Simulation summary

## amorphous Ta2O5 with 4.7 OH per nm², reaction Ru(tmm)(CO)3 → Ru(tmm)(CO)2* + CO (Ru(tmm)(CO)3 = tricarbonyl(trimethylenemethane)ruthenium) at a full inhibitor layer of trimethoxy(propyl)silane (bound by Si(nPr)(OMe)3 + H* → SiC5H13O2* + CH4O; 1.6 per nm²), 1.27 nm² cell
optB88-vdW//r²SCAN+rVV10 results
remark: not checked against measurements; an unconfirmed saddle; one patch of a glass that a learned potential made; the slab has a lower form
ΔE‡ relative to the separated reactants: 0.73 eV
activation barrier from the adsorbed state: 1.62 eV
change in transition-state energy on inhibition, inhibited minus uninhibited, most favourable site on each surface: 0.18 eV

## clean Ru(0001), reaction HfCl4 → HfCl3* + Cl* at a full inhibitor layer of acetic acid (bound by AcOH → C2H3O2* + ½ H2; 7.6 per nm²), less one molecule per cell,, simulation cell cross-section 1.57 nm²
r²SCAN+rVV10 results
remark: not checked against measurements; the inhibitors move aside, over an unknown barrier
ΔE‡ relative to the separated reactants: -0.55 eV
activation barrier from the adsorbed state: 0.77 eV
change in transition-state energy on inhibition, inhibited minus uninhibited, most favourable site on each surface: 2.27 eV
E(adsorbed products) − E(separated reactants): -1.70 eV

## a-SiO2 (4.1 OH/nm²), reaction O-H* + Ru(tmm)(CO)3 → O-Ru(CO)3(tmm·H)* (Ru(tmm)(CO)3 = tricarbonyl(trimethylenemethane)ruthenium) at a full inhibitor layer of butanoic acid (bound by nPrCOOH + OH* → C4H7O2* + H2O; 3.4 per nm²), simulation cell cross-section 1.45 nm²
HSE06-D3(BJ)//r²SCAN+rVV10 results
remark: not checked against measurements; an unconfirmed saddle; one patch of a glass that a learned potential made; the slab has a lower form
ΔE‡ relative to the separated reactants: 1.37 eV
activation barrier from the adsorbed state: 2.06 eV
change in transition-state energy on inhibition, inhibited minus uninhibited, most favourable site on each surface: 1.26 eV

## clean W(110), reaction AlEt3 → AlEt2* + Et* (AlEt3 = triethylaluminium) at a full inhibitor layer of aniline (bound by aniline → C6H6N* + ½ H2; 2.0 per nm²), less one molecule per cell,, simulation cell cross-section 1.48 nm²
r²SCAN+rVV10 results
remark: not checked against measurements; an unconfirmed saddle
ΔE‡ relative to the separated reactants: -2.42 eV
activation barrier from the adsorbed state: 0.13 eV
change in transition-state energy on inhibition, inhibited minus uninhibited, most favourable site on each surface: 0.30 eV

## InGaZnO4 (amorphous), reaction In-O + H2O → In-OH + H-O of one molecule with one In-O bond, one 2.12 Å bond, chosen for its low-lying saddle point, between the attacked In (bonded to 6 O) and the leaving O (bonded to 1 Zn and 2 In, at 116° and 138° to the bond)
rev-vdW-DF2 on r²SCAN+rVV10 geometries results
remark: barely checked against measurements; a learned potential made the glass; other bonds change too; probably about 0.2 eV too low, to judge by coupled cluster on molecules; the search is unsure in glasses with a metal; the attacked bond doesn't fully break
transition-state energy relative to the gas-phase molecule and pristine glass: 0.09 eV

## bare Cu(111), reaction HfCp(NMe2)3 → Hf(C5H5)(NMe2)2* + NMe2* (HfCp(NMe2)3 = (cyclopentadienyl)tris(dimethylamido)hafnium) at a full inhibitor layer of 1-octanethiol (bound by OctSH → C8H17S* + ½ H2; 6.1 per nm²), 1.48 nm² cell
r²SCAN+rVV10 results
remark: not checked against measurements; a surface atom is drawn up, over an unknown barrier; from a constrained structure, not a true saddle; its electronic state is in doubt
ΔE‡ relative to the separated reactants: 4.24 eV
activation barrier from the adsorbed state: 4.72 eV
change in transition-state energy on inhibition, inhibited minus uninhibited, most favourable site on each surface: 5.02 eV

## silicon-rich hydrogenated amorphous silicon nitride (SiN:H) with 13% H (modelled as Si52N56H16), reaction Si-Si + H2O → Si-OH + H-Si of one molecule with one Si-Si bond, at one 2.26 Å bond picked for a low transition state, with the attacked Si bonded to 3 N and 1 Si, and the leaving Si to 3 N and 1 Si at angles of 96°, 109° and 122° to the bond
r²SCAN on r²SCAN+rVV10 geometries results
remark: barely checked against measurements; the glass is a bond-switching model; probably about 0.2 eV too low, to judge by coupled cluster on molecules; the highest of 2 saddles
transition-state energy relative to the gas-phase molecule and pristine glass: 1.04 eV
activation barrier ΔE‡ referenced to the molecule's most stable precursor state at the bond: 1.42 eV

## TiN (100), bare, reaction MoO2Cl2 → MoO2Cl2* (between the inhibitors) at a full inhibitor layer of aniline (bound by aniline → C6H6N* + ½ H2; 4.5 per nm²), simulation cell cross-section 1.78 nm²
optB88-vdW//r²SCAN+rVV10 results
remark: not checked against measurements; the top may be a constrained point on the way into the layer
ΔE‡ relative to the separated reactants: 0.67 eV